DFT results

fluorite-type LaH2 in Fm-3m by DFT (PBEsol) → elastic Debye temperature θ$_{D}$ 337.3 K [measured: Debye temperature = 243 K]